DFT results

| formula | case | functional | remark | E_des of the gaseous product [eV] |
|---|---|---|---|---|
| amorphous SiO₂ surface with a coverage of 4.1 OH/nm² | etch step (*O)Si(OH)3 + H2O(g) → *OH + Si(OH)4(g) (H2O breaking the last Si-O back bond; once the site has reacted with 2 H2O), Si site with initial Si-O bond lengths of 1.61, 1.61, 1.63 and 1.65 Å, cleavage of the 1.63 Å bond, 1.45 nm² surface cell | r²SCAN+rVV10 | not checked against measurements; a better way to the gas may need less; one patch of a glass that a learned potential made; one site of one small amorphous model; the surface is metastable, as it has a lower form | 1.42 |